Computed values

| formula | space group | functional | formation energy [eV per atom] |
|---|---|---|---|
| NaSbSe2 | Fd-3m | r2SCAN+rVV10 | -0.7 |